Calculated properties

| Crystal | Space group | System | Method | Remark | Result |
|---|---|---|---|---|---|
| α-alumina | - | vacancy-Mg pair (VAl–MgAl), lowest-energy structure taken separately for each charge | hybrid DFT (HSE06) | the pair may not be bound; the supercell may bias an open shell's anisotropy; not checked against measurements | ΔEf (q = -3, EF = E_VBM) at a hydrostatic volume change ΔV/V0 = -1.5% 262 meV; ΔEf (q = -3, EF = E_VBM) at a hydrostatic volume change ΔV/V0 = +1.5% -278 meV; change in defect formation energy at -2% biaxial strain in the (001) plane for charge state -3, with the Fermi level at the VBM 147 meV; change in defect formation energy at +2% biaxial strain in the (001) plane for charge state -3, with the Fermi level at the VBM -941 meV; E_form(ε = -1%) − E_form(ε = 0), uniaxial σ ∥ [100], q = -3, EF = EV, lowest-energy orientation 9 meV; E_form(ε = +1%) − E_form(ε = 0), uniaxial σ ∥ [100], q = -3, EF = EV, lowest-energy orientation -177 meV |
| reaction ScCp3(g) + 1/2 Si2H6(g) → ScSi(s) + 3 CpH(g) | - | - | r2SCAN+rVV10//rev-vdW-DF2 | this method missed its lab check, putting depositions too far uphill | reaction energy (electronic) 1.62 eV; Gibbs free energy change at 200 °C for gaseous reactants and products each at 1 bar 0.56 eV; Gibbs free energy change at 300 °C for gaseous reactants and products each at 1 bar 0.33 eV; Gibbs free energy change at 400 °C for gaseous reactants and products each at 1 bar 0.10 eV |
| Si(111) terminated with 1 ML H (one per top Si atom) and loaded with 1.7 HCl/nm² | - | removal of one surface atom as SiCl2(g), surface unit cell of 1.15 nm² | r2SCAN+rVV10 | not checked against measurements; a rebuilt layer, which a real surface needn't reach; an upper bound | energy cost of removal at the easiest site found, with any ligands abstracted from the surface 1.96 eV |
| near-interface Ge dangling bond with two Si and one Ge back-bonds at SiO2 on strain-relaxed Si0.25Ge0.75(001) | - | 1.4 Å into the Si0.25Ge0.75 from interface 1, total charge 0, reaction: Ge• + NH3 → Ge-NH2 + H | RPBE | one path at one site in one model; the released atom ends up bonded, not free; an end point may not be fully relaxed; the path dips below its start; the products have a lower arrangement; not checked against measurements | reaction energy (negative = exothermic) 0.96 eV |
| gallium antimonide (GaSb) | F-43m, no. 216 | tensile loading in the [111] direction, uniaxial stress state | DFT-PBEsol | not checked against measurements; in r2SCAN an instability sets in before the peak | engineering tensile strain at peak stress 17.5 % |
| the reaction Hf(CH3)(NH3)Cp2* → Hf(CH3)Cp2* + NH3* on Hf/N-terminated HfN(100) | - | - | optB88-vdW//rev-vdW-DF2 | this method puts whole depositions too far uphill | energy change of the surface reaction, each species adsorbed on its own -1.28 eV |
| cuprite (cuprous oxide) | - | Ni diffusing interstitially, path: the lowest for long-range travel, charge 0 | DFT-PBEsol | a rival form or path lies close; not checked against measurements | pressure derivative of the migration barrier, dE_m/dP 0.0 Å3; strain derivative of the migration barrier for biaxial strain in the (001) plane (tensile positive), minimum over orientations -17 meV/%; maximum ∂Em/∂ε_biax over orientations, (001) plane, tensile strain positive 13 meV/%; lowest (signed) strain coefficient of the migration energy among orientations, under uniaxial tension along [110] -45 meV/%; upper limit over orientations of the slope of hopping barrier versus tensile strain, uniaxial loading along [110] 40 meV/% |
| otherwise clean Ge(001)-2×1 | - | reaction BCl2* → BCl* + Cl* (decomposition of an adsorbed fragment; the group's Cl moves to a surface Ge atom that is three or more bonds from its site, and its B atom bonds to a surface Ge atom that is bonded to its site) at neighbouring atoms of two dimers in one row (Ge-BCl2 and Ge-Cl), 2.56 nm² cell | rev-vdW-DF2//r2SCAN+rVV10 | not checked against measurements; other bonds change too | energy of the products relative to the reactants 0.36 eV |